Ni substitution for Si at the (110) TB in MnP-type NiSi, a single antisite in a boundary cell of area 0.68 nm² | PBEsol (remark: not checked against measurements) | segregation energy from a substitutional site in bulk NiSi (negative if bound) (most stable site): -1.01 eV